Simulation summary

When CsLi2BiBr6 (space group R-3) (+1% biaxial strain in the (10-10) plane) is calculated with r2SCAN+D4, the lowest optical phonon at the zone centre (negative if imaginary) is 30.04 cm⁻¹, the mean electronic relative permittivity is 3.037 and the long-wavelength refractive index (mean over directions) is 1.743.

When orthorhombic Cu₂GeSTe₂ (space group Imm2) (ε_[001] = +3%, uniaxial) is calculated with WC, the density of states within about 0.2 eV of the Fermi level is 0.283 states/eV per atom, the energy relative to the unstrained cell is 1.825 meV/atom and the uniaxial stress, positive in tension is 0.818 GPa.

We ran DFT-r2SCAN on trigonal Rb₂YScS₄ (space group P-3m1) and found that its volume is 25.9 Å³/atom.

When tetragonal Zn₂OSe (space group I-42d) is calculated with PET-OMat-S (machine-learned potential), the shear modulus (Hill average) is 32.51 GPa, the Young's modulus (Hill average) is 86.61 GPa, the elastic constant C11 is 108.9 GPa, the elastic constant C12 is 72.18 GPa, the elastic constant C13 is 74.55 GPa and the elastic constant C33 is 113.6 GPa.

We ran DFT-r2SCAN on monoclinic SrZrP₂O₈ (space group C2/m) and found that its lattice constant a is 8.329 Å, its lattice constant b is 5.339 Å, its lattice constant c is 7.552 Å, its density is 3.650 g/cm³, its mean distance to the nearest neighbour is 1.661 Å and its β of the conventional cell is 92.26 °.

When tetragonal CaAu₄Ag₂ (space group I4/mmm) is calculated with DFT-PBEsol, the volume is 19.0 Å³/atom.

When monoclinic NaInS₂ (space group C2) is calculated with DFT-PBEsol, the hole mass (harmonic mean over directions) is 0.649 m_e, the shear modulus (Hill average) is 16.76 GPa, the Young's modulus (Hill average) is 43.52 GPa, the Poisson's ratio (Hill average) is 0.298 and the longitudinal speed of sound in a polycrystal is 3.975 km/s.

When trigonal ScPbIO₆ (space group P312) is calculated with WC, the volume is 14.8 Å³/atom.